With HSE, we obtain for Cu4In3Pb3Ti6 (space group Amm2) (remark: doubtful: the cell and its end members may not have kept one structure) an energy of mixing ΔE_mix (reference states: Ti3Cu2In3 and Ti3Cu2Pb3, both in space group P-62m) of -7.258 meV per atom.